compound	space group	case	theory	result
Bi2S3	-	ultrathin sheet, parallel bilayer, S-on-S stacking	PET-OMat-S+D3(BJ) (machine-learned potential)	bilayer E_bind per unit area 0.177 J/m^2
BiNa6P	#187	1/1 superlattice	DFT (PBEsol)	density 2.933 g/cm³; mean nearest-neighbor separation 2.946 Å; cell parameter a 5.181 Å; unit cell dimension c 9.203 Å; mean Bi–neighbor distance (11 nearest neighbors) 3.260 Å; mean P–neighbor distance (11 nearest neighbors) 3.162 Å